| formula | symmetry | case | functional | remark | E_f [eV atom⁻¹] |
|---|---|---|---|---|---|
| ordered Sr1.5Ca0.5CuSb | P-4m2 | - | mBEEF | doubtful: it includes the strain energy of another functional's geometry | -0.6 |
| YSiGe | I-4m2 | SL with (m, n) = (1, 1) | PET-OMat-S (machine-learned potential) | - | -0.5 |